[r²SCAN] V_In with added H near the a-Al2O3/a-In3GaZn2O8 interface, a-In3GaZn2O8 side of interface 1, d = 2.3 Å (remark: one site in one model; the glass itself may hold the carrier; the defect moves or rebonds away from this site; includes a wider rearrangement of the stack; the same calculation in HSE06 missed its lab check): trap energy ET − EV for the 0/-2 transition, with respect to the a-In3GaZn2O8 valence band = 0.88 eV
[r²SCAN] In-site Al near the a-HfO2/a-In3GaZn2O8 interface, a-In3GaZn2O8 side of interface 1, d = 1.5 Å (remark: one site in one model; one charge is only metastable; the glass itself may hold the carrier; includes a wider rearrangement of the stack; the same calculation in HSE06 missed its lab check): trap energy ET − EV for the +2/0 transition, with respect to the a-In3GaZn2O8 valence band = -0.04 eV